formula; system; method; remark; result
lithium–antimony neutral-atom pair in isolation; lowest state identified, spin-unrestricted SCF; scalar-relativistic r²SCAN; -; "excess of α over β electrons at an interatomic distance of 0.35 Å 0.00; excess of α over β electrons at an interatomic distance of 0.4 Å 0.00; excess of α over β electrons at an interatomic distance of 0.45 Å 0.00; excess of α over β electrons at an interatomic distance of 0.5 Å 0.00; excess of α over β electrons at an interatomic distance of 0.6 Å 0.00; excess of α over β electrons at an interatomic distance of 0.7 Å 0.00"
substitutional chlorine impurity (Cl_O) in amorphous In-Ga-Zn-O of composition In:Ga:Zn = 3:1:1; E_F at the conduction band edge, referenced to half the total energies of Cl2 and O2; DFT-HSE06; "a learned potential made the glass; not checked against measurements; the sites that gave a value needn't be typical; some sites trap no further electrons; some of its traps are shallow in r2SCAN, and may ionise in a larger cell"; σ(E_f) over sites, q = -1 0.84 eV
[VO2(C6H5O2)(OH)]⁻ anion in water; "tetrahedral, singlet, ligand bound by 1 phenolic O, protonated at phenolic O; ligand, in any protonation state: catecholate"; B3LYP-D4/C-PCM with no outer waters; -; "O–H bond length for the most positively charged H 0.974 angstrom; zero point energy E_ZP 308.7 kJ/mol; coordination number of vanadium 4"
fcc Co; Mo at a substitutional site (Mo_Co); RPBE; this method missed its lab check; "formation energy change ΔE_form for a -1.5% hydrostatic change in cell volume 80 meV; formation energy change ΔE_form for a +1.5% hydrostatic change in cell volume -76 meV; E_f(ε) − E_f(0) for biaxial strain ε = -2% in the (111) plane 163 meV; E_f(ε) − E_f(0) for biaxial strain ε = +2% in the (111) plane -135 meV; formation energy change ΔE_form (uniaxial stress ∥ [100], -1% strain) 15 meV; formation energy change ΔE_form (uniaxial stress ∥ [100], +1% strain) -14 meV"